Calculations on the reaction Cl* + AsH3 → AsH2* + HCl on Si(100) (2×1) reconstructed surface with every dimer atom capped by one Cl (1.18 nm² supercell) with r²SCAN+rVV10 yield a length of the new As-Si bond in the product of 2.38 Å.
Calculations on the reaction AsH3(g) → AsH2* + H* (dissociative adsorption) at the two atoms of one dimer (bare Si and bare Si) on clean Si0.25Ge0.75(001)-(2×1) strained to Si (−3.0%) (2.36 nm² surface cell) with r²SCAN+rVV10 (remark: one random arrangement of the alloy) yield an As-Si bond length of the newly formed bond in the product of 2.38 Å and a H-Si bond length of the newly formed bond in the product of 1.49 Å.
Calculations on the reaction AsH3(g) → AsH2* + H* (dissociative adsorption) at the two atoms of one dimer (bare Si and bare Si) on bare Si0.75Ge0.25(001)-2×1 surface (2.41 nm² surface cell) with r²SCAN+rVV10 (remark: one random arrangement of the alloy) yield an As-Si bond length of the newly formed bond in the product of 2.38 Å and a H-Si bond length of the newly formed bond in the product of 1.49 Å.
With r²SCAN+rVV10, we obtain for the reaction AsH2C(CH3)3(g) → AsHC(CH3)3* + H* (dissociative adsorption; AsHC(CH3)3 goes to the Si atom and H to the Ge atom) at the two atoms of one dimer (bare Si and bare Ge) on Si(001)-(2×1):H surface, apart from the reacting sites (2.36 nm² surface cell) an As-Si bond length of the newly formed bond in the product of 2.38 Å and a H-Ge bond length of the newly formed bond in the product of 1.54 Å.